DFT results

LaPd2GeSb (Cmme) by r2SCAN meta-GGA -> density of states within about 0.4 eV of the Fermi level 0.413 states/eV per atom